Simulation summary

With r2SCAN+U, we obtain for Y2W2O7 in Imma a formation energy of -2.93 eV/atom.